DFT results

## monoclinic CdMgSSe2TeZn2 (Pm, No. 6)
HSE06 results
D_calc: 4.678 g/cm3
avg. NN distance rNN: 2.490 Å
a: 7.259 Å
b lattice parameter: 4.202 Å
unit-cell parameter c: 7.256 Å
β (conventional cell): 110.2 degrees

## orthorhombic CdMg3O4 (Pmmm, No. 47), +1.5% uniaxial strain along [100], other dimensions held
DD-RSH-CAM results
calculated band-gap energy: 4.93 eV

## orthorhombic Ni3Pd (Fmmm, No. 69)
HSE06 results
highest spin moment of any atom: 1.096 μ_B

## GaAl4P5 (I-4m2), on the lattice of GaAl4As5
r2SCAN results
avg. NN distance rNN: 2.457 Å
avg. NN distance at the P site (4 neighbors): 2.458 Å